Simulation summary

formula  case  functional  remark  result
SiO2(101) (α-cristobalite, 4.9 single silanols/nm²)  band of the antisymmetric Si-O stretch of O bonded to two Si (one mode per cell) at the reacting site after the step O-H* + SiMe3(OEt) → O-SiMe2(OEt)* + CH4, cell area 1.6 nm²  GGA-PBEsol  not checked against measurements; the product may have lower forms; rough, from few k-points  IR intensity per cell summed over both in-plane directions 140 km/mol
β-Si3N4(0001) with 6.0 NH2/nm² and 6.0 NH/nm²  band of the scissor of NH2 bonded to Si (one mode per cell) at the reacting site before the step N-H* + B2H6 → N-B2H5* + H2, cell area 1.5 nm²  GGA-PBEsol  not checked against measurements  infrared band strength per cell for out-of-plane polarisation 29 km/mol